Within DFT-r2SCAN, orthorhombic YNi₅B₂ (Immm, #71) is found to have an E_form of -0.4 eV/atom.
cubic LiRh₂Ge (Fm3̄m, #225) was studied in DFT-r2SCAN (remark: metallic, and in good metals electrons carry most of the heat), where its electronic heat conductivity λe at 300 K by the Wiedemann–Franz–Lorenz law equals 210 W m⁻¹ K⁻¹, its bulk-to-shear modulus ratio equals 1.86, its vl equals 5.85 km s⁻¹, its transverse elastic wave velocity vt equals 3.27 km s⁻¹, its Debye-averaged speed of sound equals 3.64 km s⁻¹, its characteristic Debye temperature Θ equals 466 K and its theoretical minimum κL equals 1.3 W m⁻¹ K⁻¹.
tetragonal SrMg₃SnN₄ (I4₁/a, #88) was studied in DFT-r2SCAN, where its electric field gradient Vzz at Sr equals 2.29 ×10²¹ V/m², its asymmetry parameter of the electric field gradient at Sr equals 0.28, its absolute value of the nuclear quadrupole coupling constant of strontium equals 16.9 MHz, its frequency of the uppermost Sr NQR line equals 2.80 MHz, its electric field gradient Vzz at Sn equals 9.52 ×10²¹ V/m² and its asymmetry parameter of the electric field gradient at Sn equals 0.57.
C26H28N6 (P-1) was studied in r2SCAN+rVV10, where its density-of-states mass of conduction electrons equals 5.2 m0, its conduction band effective density of states Nc at 300 K equals 3e+20 per cm³, its splitting between the lowest and second-lowest conduction bands equals 0.01 eV, its effective mass of a hole (m*h) equals 19 m0, its mdh* equals 11 m0 and its effective density of states at the valence band edge at 300 K equals 9.2e+20 per cm³.